Computed values

An isolated sheet of GaSF [No. 58] (N = 2 layers) was studied in rVV10, where its cleavage energy equals 0.45 J/m².
Within GGA-PBEsol, V8In [No. 12] is found to have a density of states within about 0.4 eV of the Fermi level of 1.251 states/eV per atom.
Within r2SCAN+SOC, a neutral Se-on-S antisite in Hg4SSe2Te [I-42m] (32-atom cell, from the pure elements) (remark: doubtful: it includes the strain energy of another functional's geometry) is found to have a formation energy of -0.08 eV.
Within GGA-PBEsol, In substituting for Sn (next to 2 Si and 2 Sn) in Sn2GeSi11 [P1] (1 in 4) is found to have a substitution energy of -0.06 eV.